Calculated properties

## amorphous oxide with a metal composition of In:Ga:Zn = 1:3:2, Ga atom (bonded to 4 O; 2.50 Å from the defect) at interstitial H (charge +1; as a hydroxyl; nearest metals Ga at 2.4 Å, Ga at 2.5 Å, Ga at 2.5 Å, Ga at 2.7 Å and In at 3.2 Å)
r²SCAN results
remark: not checked against measurements; a learned potential made the glass; without the cell's charged background, about 0.2 eV higher per unit of positive charge; with the core hole its sign may differ
ΔE_B(Ga 1s, initial state) with respect to the pristine-film Ga average: 0.43 eV
ΔE_B(Ga 1s, initial state) with respect to the same site in the defect-free cell: 0.52 eV

## a-InGaZnO4 (low density, 5.24 g/cc), Ga atom (bonded to 4 O; 2.54 Å from the defect) at interstitial H (charge -1; as a hydroxyl; nearest metals Zn at 2.5 Å, Ga at 2.5 Å, In at 2.6 Å, In at 2.7 Å and Zn at 3.0 Å)
r²SCAN results
remark: not checked against measurements; a learned potential made the glass; metals trap two of the electrons, and in HSE06 such forms are almost never as stable as charge +1; includes a lasting rearrangement of the glass; without the cell's charged background, about 0.2 eV higher per unit of positive charge; with the core hole its sign may differ
ΔE_B(Ga 1s, initial state) with respect to the pristine-film Ga average: 0.03 eV
ΔE_B(Ga 1s, initial state) with respect to the same site in the defect-free cell: 0.10 eV

## amorphous In-Ga-Zn oxide (In:Ga:Zn = 2:2:1), Ga atom (bonded to 4 O; 2.49 Å from the defect) at interstitial H (charge -1; as H on metal; nearest metals In at 1.7 Å, Ga at 2.5 Å, Ga at 2.6 Å, Zn at 3.2 Å and Ga at 3.3 Å)
r²SCAN results
remark: not checked against measurements; a learned potential made the glass; usually not the lowest form at this charge; includes a lasting rearrangement of the glass; without the cell's charged background, about 0.2 eV higher per unit of positive charge; with the core hole its sign may differ
ΔE_B(Ga 1s, initial state) with respect to the pristine-film Ga average: -0.18 eV
ΔE_B(Ga 1s, initial state) with respect to the same site in the defect-free cell: 0.02 eV

## amorphous Ga-Zn oxide (Ga:Zn = 5:1), Ga atom (bonded to 5 O; 3.20 Å from the defect) at interstitial H (charge -1; as H on metal; nearest metals Zn at 1.7 Å, Ga at 1.7 Å, Zn at 3.1 Å, Ga at 3.2 Å and Zn at 3.2 Å)
r²SCAN results
remark: not checked against measurements; a learned potential made the glass; usually not the lowest form at this charge; includes a lasting rearrangement of the glass; without the cell's charged background, about 0.2 eV higher per unit of positive charge; with the core hole its sign may differ
ΔE_B(Ga 1s, initial state) with respect to the pristine-film Ga average: -0.28 eV
ΔE_B(Ga 1s, initial state) with respect to the same site in the defect-free cell: -0.37 eV

## amorphous In-Ga oxide (In:Ga = 1:5), Ga atom (bonded to 5 O; 3.01 Å from the defect) at an O vacancy holding one H (charge -1; as H on metal; the missing O was bonded to 1 In and 3 Ga; nearest metals Ga at 1.5 Å, Ga at 2.1 Å, Ga at 2.1 Å, In at 2.3 Å and In at 3.5 Å)
r²SCAN results
remark: not checked against measurements; a learned potential made the glass; metals trap two of the electrons, and in HSE06 such forms are almost never as stable as charge +1; without the cell's charged background, about 0.2 eV higher per unit of positive charge; with the core hole its sign may differ
ΔE_B(Ga 1s, initial state) with respect to the pristine-film Ga average: -0.42 eV
ΔE_B(Ga 1s, initial state) with respect to the same site in the defect-free cell: 0.00 eV

## amorphous gallium zinc oxide with an atomic Ga:Zn ratio of 2:1, Ga atom (bonded to 5 O; 3.54 Å from the defect) at an O vacancy (charge +2; the missing O was bonded to 1 Ga and 2 Zn; nearest metals Ga at 1.9 Å, Zn at 2.9 Å, Ga at 2.9 Å, Zn at 3.0 Å and Zn at 3.1 Å)
r²SCAN results
remark: not checked against measurements; a learned potential made the glass; without the cell's charged background, about 0.2 eV higher per unit of positive charge; with the core hole its sign may differ
ΔE_B(Ga 1s, initial state) with respect to the pristine-film Ga average: -0.39 eV
ΔE_B(Ga 1s, initial state) with respect to the same site in the defect-free cell: 0.04 eV

## Ga2O3 in the amorphous state, Ga atom (neighbours O at 1.92, 1.97, 1.97, 1.99 and 2.05 Å; H at 1.72 Å; nearest metal Ga at 2.69 Å; 1.72 Å from the defect) at interstitial H (charge -1; as H on metal; nearest metals Ga at 1.7 Å, Ga at 1.8 Å, Ga at 2.6 Å, Ga at 3.2 Å and Ga at 3.4 Å)
r²SCAN results
remark: not checked against measurements; a learned potential made the glass; usually not the lowest form at this charge; without the cell's charged background, about 0.2 eV higher per unit of positive charge; with the core hole its sign may differ
ΔE_B(Ga 1s, initial state) with respect to the pristine-film Ga average: -0.74 eV
ΔE_B(Ga 1s, initial state) with respect to the same site in the defect-free cell: -0.20 eV

## amorphous oxide with a metal composition of In:Ga:Zn = 3:2:1, Ga atom (bonded to 4 O; 3.75 Å from the defect) at an O vacancy (charge +2; the missing O was bonded to 2 In, 1 Ga and 1 Zn; nearest metals Zn at 2.5 Å, In at 2.8 Å, Ga at 2.8 Å, In at 3.3 Å and In at 3.5 Å)
r²SCAN results
remark: not checked against measurements; a learned potential made the glass; includes a lasting rearrangement of the glass; without the cell's charged background, about 0.2 eV higher per unit of positive charge; with the core hole its sign may differ
ΔE_B(Ga 1s, initial state) with respect to the pristine-film Ga average: 0.04 eV
ΔE_B(Ga 1s, initial state) with respect to the same site in the defect-free cell: 0.15 eV

## amorphous oxide with a metal composition of In:Ga:Zn = 4:2:3, Ga atom (bonded to 5 O; 3.88 Å from the defect) at interstitial H (charge -1; as H on metal; nearest metals In at 1.7 Å, In at 2.4 Å, In at 3.1 Å, Zn at 3.3 Å and Zn at 3.6 Å)
r²SCAN results
remark: not checked against measurements; a learned potential made the glass; usually not the lowest form at this charge; without the cell's charged background, about 0.2 eV higher per unit of positive charge; with the core hole its sign may differ
ΔE_B(Ga 1s, initial state) with respect to the pristine-film Ga average: -0.22 eV
ΔE_B(Ga 1s, initial state) with respect to the same site in the defect-free cell: -0.28 eV

## amorphous oxide with a metal composition of In:Ga:Zn = 1:4:1, Ga atom (bonded to 5 O; 3.83 Å from the defect) at interstitial H (charge -1; as a hydroxyl; nearest metals Ga at 2.4 Å, In at 2.4 Å, Ga at 2.6 Å, Ga at 2.7 Å and Ga at 3.3 Å)
r²SCAN results
remark: not checked against measurements; a learned potential made the glass; metals trap two of the electrons, and in HSE06 such forms are almost never as stable as charge +1; includes a lasting rearrangement of the glass; without the cell's charged background, about 0.2 eV higher per unit of positive charge; with the core hole its sign may differ
ΔE_B(Ga 1s, initial state) with respect to the pristine-film Ga average: -0.05 eV
ΔE_B(Ga 1s, initial state) with respect to the same site in the defect-free cell: -0.24 eV

## amorphous In-Ga-Zn oxide (In:Ga:Zn = 3:1:2), Ga atom (bonded to 4 O; 3.07 Å from the defect) at an O vacancy holding one H (charge +1; as H on metal; the missing O was bonded to 2 In and 2 Zn; nearest metals Zn at 1.9 Å, In at 2.1 Å, In at 2.9 Å, Zn at 3.1 Å and Ga at 3.1 Å)
r²SCAN results
remark: not checked against measurements; a learned potential made the glass; without the cell's charged background, about 0.2 eV higher per unit of positive charge; with the core hole its sign may differ
ΔE_B(Ga 1s, initial state) with respect to the pristine-film Ga average: 0.21 eV
ΔE_B(Ga 1s, initial state) with respect to the same site in the defect-free cell: 0.00 eV

## amorphous oxide with a metal composition of In:Ga:Zn = 1:2:1, Ga atom (bonded to 5 O; 3.74 Å from the defect) at an O vacancy holding one H (charge +1; as H on metal; the missing O was bonded to 1 In, 2 Ga and 1 Zn; nearest metals Ga at 1.8 Å, In at 2.0 Å, Ga at 2.5 Å, Zn at 2.6 Å and Ga at 3.7 Å)
r²SCAN results
remark: not checked against measurements; a learned potential made the glass; without the cell's charged background, about 0.2 eV higher per unit of positive charge; with the core hole its sign may differ
ΔE_B(Ga 1s, initial state) with respect to the pristine-film Ga average: -0.04 eV
ΔE_B(Ga 1s, initial state) with respect to the same site in the defect-free cell: 0.11 eV

## amorphous oxide with a metal composition of In:Ga:Zn = 1:1:2, Ga atom (bonded to 4 O; 3.97 Å from the defect) at interstitial H (charge +1; as a hydroxyl; nearest metals Ga at 2.4 Å, Zn at 2.5 Å, Ga at 3.2 Å, In at 3.3 Å and In at 3.6 Å)
r²SCAN results
remark: not checked against measurements; a learned potential made the glass; without the cell's charged background, about 0.2 eV higher per unit of positive charge; with the core hole its sign may differ
ΔE_B(Ga 1s, initial state) with respect to the pristine-film Ga average: -0.31 eV
ΔE_B(Ga 1s, initial state) with respect to the same site in the defect-free cell: 0.02 eV